DFT results

| Compound | Case | Method | Remark | E$_{act}$ vs. separately adsorbed reactants [eV] |
|---|---|---|---|---|
| reaction Ir(MeCp)(cod)* + O* → Ir(cyclo[CCH2CH2CHCHCH2CH2CH])(MeCp)* + OH* on Ir(111) precovered with 7.4 O per nm² | 1.61 nm² cell, cod: 1,5-cyclooctadiene | RPBE//rev-vdW-DF2 | includes a transfer of charge that depends on the cell, and is probably overstated | 1.18 |
| reaction Rh(cod)(Cp)* + O* → Rh(cyclo[CCHCHCHCH])(cod)* + OH* on Rh(100) | cod: 1,5-cyclooctadiene | RPBE//rev-vdW-DF2 | - | 0.92 |